Ba2CdGeO5 (Pmm2, #25) | r2SCAN | a-axis length: 4.068 Å | lattice constant b: 8.458 Å | c: 4.413 Å | calculated density: 5.902 g/cc | mean NN distance: 2.115 Å
YO (yttrium monoxide) (F-43m, #216) | SCAN | N(E) within ~0.2 eV of E_F: 0.738 states/eV per atom | avg. Fermi velocity v_F: 4.003 10⁵ m/s